First-principles data

Within r2SCAN, BeLi (Fd-3m) (spin-orbit: if heavy) is found to have an Allen–Dynes logarithmic average frequency of 36.4 meV, an intrinsic London penetration depth from r²SCAN, with any correction for spin-orbit coupling of 30 nm, a coherence length ξ of the defect-free superconductor from r2SCAN, with any correction for spin-orbit interaction of 209 nm, a spread of the SC gap Δ(k) over the FS (r2SCAN, incl. any SOC correction) of 19 % and an electron–phonon coupling constant times mean square phonon energy (r2SCAN, including any spin–orbit correction) of 918 meV².
V2Cr2SiB6 (Cmmm) was studied in PBEsol, where its Allen–Dynes logarithmic average frequency equals 42.2 meV and its λ × mean-squared phonon energy equals 639 meV².